First-principles data

Task: estimate the r2SCAN with HSE06 band edges result for Ba6SnNb4O18 (R-3m).
Answer: n-type doping limit (E_CBM − EF) 1.20 eV